{"formula": "CsLi₂Br₃", "sg": "#115", "case": "I_{Br} (4-fold site), substitution level 1/24", "xc": "PBEsol", "ΔE_sub [eV]": 0.61}
{"formula": "La₄Sn₃", "sg": "#220", "case": "Sb_{Sn}, substitution level 1/12", "xc": "r²SCAN+SOC", "ΔE_sub [eV]": -0.95}
{"formula": "ferroelectric lithium niobate", "case": "Ge_{Nb}, substitution level 1/8", "xc": "PBEsol", "ΔE_sub [eV]": 6.23}
{"formula": "chalcopyrite silver aluminum telluride", "case": "P_{Ag}, substitution level 1/8", "xc": "r²SCAN+rVV10", "remark": "doubtful: it includes the strain energy of another functional's geometry", "ΔE_sub [eV]": 2.40}
{"formula": "AgAl₆", "sg": "#166", "case": "Pb_{Ag}, substitution level 1/4", "xc": "HSE06", "ΔE_sub [eV]": 1.43}
{"formula": "La₄Si₂Sb", "sg": "#122", "case": "Ga_{Si}, substitution level 1/8", "xc": "HSE06", "ΔE_sub [eV]": 0.45}
{"formula": "epsilon-titanium monoxide", "case": "Ag_{Ti} (3-fold site), substitution level 1/18", "xc": "r²SCAN+SOC", "remark": "doubtful: it includes the strain energy of another functional's geometry", "ΔE_sub [eV]": 5.09}
{"formula": "Ti₂Pt₉Pd", "sg": "#123", "case": "Ag_{Pt} (site 2 of 4), substitution level 1/18", "xc": "r2SCAN", "ΔE_sub [eV]": 1.01}
{"formula": "HNiOCl", "sg": "Cm", "case": "Sb substituting for Ni, 1 in 9", "xc": "PBEsol", "ΔE_sub [eV]": 0.23}
{"formula": "La₂Pd₄InAl₃", "sg": "#21", "case": "Fe_{Al} (5-fold site), substitution level 1/9", "xc": "SevenNet-0 (machine-learned potential)", "remark": "doubtful", "ΔE_sub [eV]": 2.45}
{"formula": "Ti₂PS₂", "sg": "#166", "case": "Hf_{Ti}, substitution level 1/14", "xc": "TM", "remark": "doubtful: it includes the strain energy of another functional's geometry", "ΔE_sub [eV]": -0.44}
{"formula": "pyrite-type palladium diselenide", "case": "Be_{Pd}, substitution level 1/16", "xc": "vdW-DF3-opt2", "ΔE_sub [eV]": 0.15}
{"formula": "WMoS₂Te₂", "sg": "#11", "case": "Sb_{Mo}, substitution level 1/4", "xc": "vdW-DF3-opt2", "remark": "doubtful: it includes the strain energy of another functional's geometry", "ΔE_sub [eV]": 3.73}
{"formula": "copper", "sg": "#12", "case": "Pt_{Cu} (site 1 of 2), substitution level 1/27", "xc": "MACE-MPA-0 (machine-learned potential)", "ΔE_sub [eV]": -0.52}
{"formula": "GeSi₁₁", "sg": "#157", "case": "Al_{Si} (site 5 of 5), substitution level 1/66", "xc": "r²SCAN+SOC", "remark": "doubtful", "ΔE_sub [eV]": 0.63}
{"formula": "La₃Pd₂Sn₄", "sg": "#12", "case": "Lu_{La} (8-fold site), substitution level 1/12", "xc": "r2SCAN", "ΔE_sub [eV]": 0.95}
{"formula": "Zr₄AuIn₃", "sg": "#123", "case": "Ta_{Zr} (next to 8 In and 4 Zr), substitution level 1/16", "xc": "r2SCAN", "remark": "doubtful", "ΔE_sub [eV]": 1.39}
{"formula": "MgZrCo₄", "sg": "#216", "case": "Al_{Mg}, substitution level 1/4", "xc": "r²SCAN+rVV10", "remark": "doubtful: it includes the strain energy of another functional's geometry", "ΔE_sub [eV]": -0.79}
{"formula": "YPt2Ge", "sg": "Pnma", "case": "In substituting for Ge, 1 in 8", "xc": "HSE06", "ΔE_sub [eV]": 0.79}
{"formula": "SnSi₅C₆", "sg": "#8", "case": "In_{Si} (site 2 of 5), substitution level 1/15", "xc": "r2SCAN", "ΔE_sub [eV]": 3.32}
{"formula": "Bi2OS2", "sg": "Cmme", "case": "P substituting for S (4-fold site), 1 in 12", "xc": "HSE06+D3(BJ)", "remark": "doubtful: it includes the strain energy of another functional's geometry", "ΔE_sub [eV]": 2.14}
{"formula": "GaAl3N2Sb2", "sg": "Cmm2", "case": "S substituting for Sb, 1 in 8", "xc": "HSE06", "ΔE_sub [eV]": -1.27}
{"formula": "La₂BiS", "sg": "#166", "case": "Sr_{La}, substitution level 1/14", "xc": "HSE06", "ΔE_sub [eV]": 0.43}
{"formula": "Sr₂Rh₄ZnGa₃", "sg": "#21", "case": "Tl_{Ga} (4-fold site), substitution level 1/9", "xc": "vdW-DF2", "remark": "doubtful: it includes the strain energy of another functional's geometry", "ΔE_sub [eV]": 1.34}
{"formula": "A15 Nb3Si", "sg": "Pm-3n", "case": "Re substituting for Nb, 1 in 24", "xc": "LDA", "remark": "doubtful: it includes the strain energy of another functional's geometry", "ΔE_sub [eV]": -0.32}
{"formula": "BaLaNi2As2", "sg": "P-3m1", "case": "Pb substituting for As, 1 in 8", "xc": "SevenNet-0 (machine-learned potential)", "ΔE_sub [eV]": 1.85}
{"formula": "D022 tantalum trialuminide", "sg": "#139", "case": "Pd_{Al} (site 2 of 2), substitution level 1/27", "xc": "SevenNet-0 (machine-learned potential)", "ΔE_sub [eV]": -1.00}
{"formula": "ScRh3C", "sg": "Pm-3m", "case": "Mg substituting for Sc, 1 in 8", "xc": "vdW-DF2", "remark": "doubtful: it includes the strain energy of another functional's geometry", "ΔE_sub [eV]": 0.95}
{"formula": "ScIn₂CrO₆", "sg": "#146", "case": "Ga_{In} (site 2 of 2), substitution level 1/8", "xc": "HSE06", "ΔE_sub [eV]": -0.46}
{"formula": "Mg₂AgAlTe₄", "sg": "#121", "case": "Cd_{Al}, substitution level 1/5", "xc": "PBEsol", "ΔE_sub [eV]": 1.11}
{"formula": "TiSn₃S₈", "sg": "#164", "case": "N_{S} (site 3 of 4), substitution level 1/24", "xc": "mBEEF", "remark": "doubtful: it includes the strain energy of another functional's geometry", "ΔE_sub [eV]": 2.62}
{"formula": "Na₂Ga₂GeS₆", "sg": "#43", "case": "Pb_{Ge}, substitution level 1/4", "xc": "PBEsol+D3(BJ)", "remark": "doubtful: it includes the strain energy of another functional's geometry", "ΔE_sub [eV]": 1.43}